Calculated properties

Crystal; Functional; Remark; Result
amorphous W–Si (77 at.% W and 23 at.% Si); r2SCAN; a learned potential made the glass; "density 15.96 g/cm3; mean coordination number ⟨r⟩ 12.5; mean nearest-neighbour bond distance 2.813 Å; per-atom formation energy 0.184 eV/atom"
amorphous Ge28Sb9Te63; r2SCAN with HSE06's shift; "a learned potential made the glass; this method failed a lab check: Tauc gap, between like materials"; calculated Tauc gap energy ET 0.412 eV
amorphous Ge30Ag19Te51; r2SCAN+rVV10; a learned potential made the glass; "density 6.195 g/cm3; Young's modulus 32.6 GPa; mean coordination number ⟨r⟩ 3.77; mean nearest-neighbour bond distance 2.775 Å; per-atom formation energy 0.0270 eV/atom"
amorphous Ge47S53; r2SCAN with HSE06's shift; "a learned potential made the glass; this method failed a lab check: Tauc gap, between like materials"; calculated Tauc gap energy ET 1.13 eV
amorphous GeZrTiOx (Ge:Zr:Ti = 52:30:18); r2SCAN+rVV10; a learned potential made the glass; "density 4.398 g/cm3; Young's modulus 82.8 GPa; average number of nearest neighbors per cation 4.95; mean nearest-neighbour bond distance 1.923 Å; per-atom formation energy -2.56 eV/atom"
amorphous Hf0.55Zr0.34Ta0.11Ox; r2SCAN+rVV10; a learned potential made the glass; "density 7.945 g/cm3; Young's modulus 143 GPa; average number of nearest neighbors per cation 6.40; mean nearest-neighbour bond distance 2.103 Å; per-atom formation energy -3.62 eV/atom"
amorphous In66Ge19Ga15 oxide; r2SCAN; a learned potential made the glass; total dielectric constant (electronic + ionic) 14.1
amorphous Si–S (23 at.% Si and 77 at.% S); r2SCAN+rVV10; a learned potential made the glass; "density 1.816 g/cm3; Young's modulus 8.19 GPa; mean coordination number ⟨r⟩ 2.46; mean nearest-neighbour bond distance 2.118 Å; per-atom formation energy -0.419 eV/atom"
amorphous Si-Al-O-N (cation ratio Si:Al = 91:9, N/(N+O) = 0.45); r2SCAN; a learned potential made the glass; total dielectric constant (electronic + ionic) 5.84
amorphous Nb0.63Si0.24La0.13Ox; r2SCAN with HSE06's shift; a learned potential made the glass; "calculated Tauc gap energy ET 4.28 eV; n (λ = 633 nm) 1.967"
amorphous Ge37As28Se30Te5; r2SCAN; a learned potential made the glass; total dielectric constant (electronic + ionic) 18.1
amorphous B60Mg22Si18 oxynitride with 20% N; r2SCAN+rVV10; a learned potential made the glass; "mean nearest-neighbour bond distance 1.631 Å; per-atom formation energy -2.31 eV/atom"